Calculated properties

When rhodium replacing silicon at the Frank partial dislocation bordering an inserted extra plane in Si (elemental silicon) (Fd-3m) (Burgers vector 1/3⟨111⟩, line along ⟨110⟩, fault plane (111), core structure: 5/7 ring, with every atom fourfold, one defect per 15.4 Å of line) is calculated with HSE06 on r2SCAN geometries (remark: the same calculation in r2SCAN missed its lab check), the binding energy to the dislocation (positive = attractive) for a mid-gap Fermi level, charge state 0 at the core and +1 in the bulk is 1.44 eV, the binding energy to the dislocation in charge state +1 (positive = attractive) is 1.24 eV, the binding energy to the dislocation in charge state 0 (positive = attractive) is 1.45 eV and the binding energy to the dislocation in charge state -1 (positive = attractive) is 1.56 eV.